Computed values

Ca$_3$Ce$_2$TiAs$_6$ (space group C2/m, monoclinic); r2SCAN; electrons per atom (filled shells, Ce 5d): 2.3; electrons per atom (filled shells, Ce 4f): 1.0; band centre from the valence band top (filled shells, Ce 4f): -0.68 eV; electrons per atom (filled shells, Ti 3d): 2.6; band centre from the valence band top (filled shells, Ti 3d): -1.89 eV; electrons per atom (filled shells, As 4s): 1.6
Y3MgC4 (space group Immm); r2SCAN; electrons per atom (filled shells, Y 4d): 2.1; band centre from the Fermi level (filled shells, Y 4d): -2.91 eV; electrons per atom (filled shells, C 2p): 3.3; band centre from the Fermi level (filled shells, C 2p): -4.33 eV
La14ScIn (space group P4/mmm); r2SCAN; electrons per atom (filled shells, La 5d): 2.3; band centre from the Fermi level (filled shells, La 5d): -0.91 eV; electrons per atom (filled shells, La 4f): 0.1; band centre from the Fermi level (filled shells, La 4f): -0.58 eV; electrons per atom (filled shells, Sc 3d): 1.5; band centre from the Fermi level (filled shells, Sc 3d): -0.67 eV
K$_3$Hg$_2$CdF$_9$ (space group P-3m1, trigonal); r2SCAN; electrons per atom (filled shells, K 3p): 6.0; band centre from the valence band top (filled shells, K 3p): -12.03 eV; electrons per atom (filled shells, Hg 5d): 9.9; band centre from the valence band top (filled shells, Hg 5d): -4.28 eV; electrons per atom (filled shells, Cd 4d): 9.9; band centre from the valence band top (filled shells, Cd 4d): -5.77 eV
MgHg4Te5 (space group I-4m2); r2SCAN+rVV10; electrons per atom (filled shells, Hg 5d): 10; band centre from the valence band top (filled shells, Hg 5d): -6.92 eV; electrons per atom (filled shells, Te 5s): 1.9; band centre from the valence band top (filled shells, Te 5s): -11.17 eV; electrons per atom (filled shells, Te 5p): 4.9; band centre from the valence band top (filled shells, Te 5p): -2.29 eV
ZnGa$_4$Al$_4$ (space group I4/mmm, tetragonal); r2SCAN; electrons per atom (filled shells, Al 3p): 2.1; band centre from the Fermi level (filled shells, Al 3p): -4.71 eV
Cs$_2$Ag$_2$SeS (space group P2$_1$/m, monoclinic); r2SCAN+rVV10; electrons per atom (filled shells, S 3p): 5.1; band centre from the valence band top (filled shells, S 3p): -1.60 eV
VFeRu$_2$ (space group Fm-3m, cubic); r2SCAN; electrons per atom (filled shells, V 3d): 3.8; band centre from the Fermi level (filled shells, V 3d): -2.66 eV; electrons per atom (filled shells, Fe 3d): 6.4; band centre from the Fermi level (filled shells, Fe 3d): -3.86 eV; electrons per atom (filled shells, Ru 4d): 7.4; band centre from the Fermi level (filled shells, Ru 4d): -3.02 eV
Cu$_3$Fe$_2$(SeO$_3$)$_6$ (space group P2$_1$/c, monoclinic); r2SCAN+U; electrons per atom (filled shells, O 2p): 5.0; band centre from the valence band top (filled shells, O 2p): -3.04 eV
La$_2$Pt$_4$AuSn$_3$ (space group P-4m2, tetragonal); r2SCAN; electrons per atom (filled shells, Au 5d): 9.6; band centre from the Fermi level (filled shells, Au 5d): -4.51 eV; electrons per atom (filled shells, Sn 5s): 1.4; band centre from the Fermi level (filled shells, Sn 5s): -7.98 eV; electrons per atom (filled shells, Sn 5p): 2.8; band centre from the Fermi level (filled shells, Sn 5p): -3.41 eV
Cu$_6$AuGe$_2$ (space group Immm, orthorhombic); r2SCAN; electrons per atom (filled shells, Ge 4p): 3.2; band centre from the Fermi level (filled shells, Ge 4p): -4.29 eV
Ca$_2$Pt$_3$AuAl$_4$ (space group P-4m2, tetragonal); r2SCAN; electrons per atom (filled shells, Pt 5d): 9.2; band centre from the Fermi level (filled shells, Pt 5d): -3.84 eV; electrons per atom (filled shells, Au 5d): 9.6; band centre from the Fermi level (filled shells, Au 5d): -5.68 eV; electrons per atom (filled shells, Al 3p): 2.3; band centre from the Fermi level (filled shells, Al 3p): -3.49 eV
K$_2$Cd$_3$O$_4$ (space group C2/c, monoclinic); r2SCAN; electrons per atom (filled shells, K 3p): 6.0; band centre from the valence band top (filled shells, K 3p): -12.62 eV; electrons per atom (filled shells, Cd 4d): 9.9; band centre from the valence band top (filled shells, Cd 4d): -6.64 eV; electrons per atom (filled shells, O 2p): 5.3; band centre from the valence band top (filled shells, O 2p): -1.42 eV
filled skutterudite EuRu$_4$Sb$_{12}$; r2SCAN; electrons per atom (filled shells, Eu 5d): 1.7; electrons per atom (filled shells, Eu 4f): 6.9; band centre from the Fermi level (filled shells, Eu 4f): -0.48 eV; electrons per atom (filled shells, Ru 4d): 7.6; band centre from the Fermi level (filled shells, Ru 4d): -1.82 eV; electrons per atom (filled shells, Sb 5s): 1.6
C8H24As6BiN2RbS12 (space group R-3); r2SCAN+rVV10; electrons per atom (filled shells, C 2p): 3.1; band centre from the valence band top (filled shells, C 2p): -6.44 eV; electrons per atom (filled shells, As 4s): 1.8; band centre from the valence band top (filled shells, As 4s): -10.15 eV; electrons per atom (filled shells, As 4p): 2.3; band centre from the valence band top (filled shells, As 4p): -3.48 eV
monoclinic InRb3OS2 (space group C2/m); r2SCAN+rVV10; electrons per atom (filled shells, O 2p): 5.1; band centre from the valence band top (filled shells, O 2p): -1.63 eV; electrons per atom (filled shells, S 3p): 5.1; band centre from the valence band top (filled shells, S 3p): -0.75 eV
C7H7CuNO6 (space group C2/c); r2SCAN+rVV10; electrons per atom (filled shells, N 2p): 3.2; band centre from the valence band top (filled shells, N 2p): -4.62 eV; electrons per atom (filled shells, H 1s): 0.5; band centre from the valence band top (filled shells, H 1s): -7.12 eV; electrons per atom (filled shells, Cu 3d): 9.2; band centre from the valence band top (filled shells, Cu 3d): -1.76 eV
TiAgAu$_2$ (space group P4/mmm, tetragonal); r2SCAN; electrons per atom (filled shells, Ti 3d): 2.9; band centre from the Fermi level (filled shells, Ti 3d): -2.01 eV; electrons per atom (filled shells, Ag 4d): 9.9; band centre from the Fermi level (filled shells, Ag 4d): -4.56 eV; electrons per atom (filled shells, Au 5d): 9.7; band centre from the Fermi level (filled shells, Au 5d): -4.94 eV
Pd$_4$AuSe (space group C2/c, monoclinic); r2SCAN; electrons per atom (filled shells, Pd 4d): 9.3; band centre from the Fermi level (filled shells, Pd 4d): -2.56 eV; electrons per atom (filled shells, Au 5d): 9.7; band centre from the Fermi level (filled shells, Au 5d): -3.88 eV; electrons per atom (filled shells, Se 4p): 4.1; band centre from the Fermi level (filled shells, Se 4p): -5.30 eV
V5W(PO4)6 (space group P1); r2SCAN+U; electrons per atom (filled shells, V 3d): 3.2; band centre from the valence band top (filled shells, V 3d): -2.06 eV; electrons per atom (filled shells, W 5d): 3.3; band centre from the valence band top (filled shells, W 5d): -6.44 eV; electrons per atom (filled shells, P 3p): 1.0; band centre from the valence band top (filled shells, P 3p): -7.51 eV
Ti$_2$NiZn (space group Pmma, orthorhombic); r2SCAN; electrons per atom (filled shells, Ti 3d): 3.1; band centre from the Fermi level (filled shells, Ti 3d): -1.77 eV; electrons per atom (filled shells, Ni 3d): 8.8; band centre from the Fermi level (filled shells, Ni 3d): -2.50 eV; electrons per atom (filled shells, Zn 3d): 9.9; band centre from the Fermi level (filled shells, Zn 3d): -7.39 eV
K$_2$PuHfS$_4$ (space group P2/m, monoclinic); r2SCAN; electrons per atom (filled shells, K 3p): 6.0; band centre from the Fermi level (filled shells, K 3p): -15.54 eV; electrons per atom (filled shells, Pu 6d): 2.0; electrons per atom (filled shells, Pu 5f): 5.5; band centre from the Fermi level (filled shells, Pu 5f): -0.87 eV; electrons per atom (filled shells, Hf 5d): 2.6
VMo$_2$CoP$_4$ (space group P-3m1, trigonal); r2SCAN; electrons per atom (filled shells, V 3d): 4.1; band centre from the Fermi level (filled shells, V 3d): -2.21 eV; electrons per atom (filled shells, Mo 4d): 5.4; band centre from the Fermi level (filled shells, Mo 4d): -3.35 eV; electrons per atom (filled shells, Co 3d): 8.0; band centre from the Fermi level (filled shells, Co 3d): -2.40 eV
C$_4$H$_{10}$Cl$_4$O$_2$W (space group Cc, monoclinic); r2SCAN+rVV10; electrons per atom (filled shells, O 2p): 4.1; band centre from the valence band top (filled shells, O 2p): -6.52 eV; electrons per atom (filled shells, Cl 3p): 5.4; band centre from the valence band top (filled shells, Cl 3p): -3.70 eV
Ca$_{10}$(AsO$_4$)$_6$(CO$_3$) (space group P1, triclinic); r2SCAN; electrons per atom (filled shells, C 2p): 1.4; band centre from the valence band top (filled shells, C 2p): -5.86 eV; electrons per atom (filled shells, As 4s): 0.5; band centre from the valence band top (filled shells, As 4s): -8.02 eV; electrons per atom (filled shells, As 4p): 1.2; band centre from the valence band top (filled shells, As 4p): -4.56 eV
C5H11CuNO7S (space group P21); r2SCAN+rVV10; electrons per atom (filled shells, C 2p): 2.3; band centre from the valence band top (filled shells, C 2p): -6.15 eV; electrons per atom (filled shells, O 2p): 4.9; band centre from the valence band top (filled shells, O 2p): -4.49 eV; electrons per atom (filled shells, S 3p): 4.0; band centre from the valence band top (filled shells, S 3p): -2.35 eV
LaPtAl$_2$Ge (space group I4mm, tetragonal); r2SCAN; electrons per atom (filled shells, La 5d): 2.2; band centre from the Fermi level (filled shells, La 5d): -2.66 eV; electrons per atom (filled shells, La 4f): 0.2; band centre from the Fermi level (filled shells, La 4f): -1.91 eV; electrons per atom (filled shells, Pt 5d): 9.0; band centre from the Fermi level (filled shells, Pt 5d): -4.24 eV
CrPt$_{12}$In$_3$ (space group P4/mmm, tetragonal); r2SCAN; electrons per atom (filled shells, Cr 3d): 4.8; band centre from the Fermi level (filled shells, Cr 3d): -2.22 eV; electrons per atom (filled shells, Pt 5d): 9.0; band centre from the Fermi level (filled shells, Pt 5d): -3.29 eV; electrons per atom (filled shells, In 5s): 1.2; band centre from the Fermi level (filled shells, In 5s): -6.48 eV
ScPtAs (space group F-43m, cubic); r2SCAN; electrons per atom (filled shells, As 4p): 3.9; band centre from the Fermi level (filled shells, As 4p): -4.02 eV
BaAuAs$_2$ (space group Cmcm, orthorhombic); r2SCAN+rVV10; electrons per atom (filled shells, Ba 5p): 6.0; band centre from the Fermi level (filled shells, Ba 5p): -13.60 eV; electrons per atom (filled shells, Au 5d): 9.6; band centre from the Fermi level (filled shells, Au 5d): -5.06 eV; electrons per atom (filled shells, As 4s): 1.8; band centre from the Fermi level (filled shells, As 4s): -10.84 eV
Mg2SnS4 (space group Pnma); r2SCAN; electrons per atom (filled shells, Sn 5s): 1.2; band centre from the valence band top (filled shells, Sn 5s): -8.11 eV; electrons per atom (filled shells, Sn 5p): 2.0; electrons per atom (filled shells, S 3p): 5.0; band centre from the valence band top (filled shells, S 3p): -1.83 eV
BaAg$_5$Ga$_7$ (space group Imm2, orthorhombic); r2SCAN; electrons per atom (filled shells, Ga 4p): 2.2; band centre from the Fermi level (filled shells, Ga 4p): -3.54 eV